Calculated properties

LDA gives HfScB4 [Pmmm] (remark: doubtful: it includes the strain energy of another functional's geometry) a ΔH_mix relative to HfB2 (P6/mmm) and ScB2 (P6/mmm) of -19.17 meV per atom.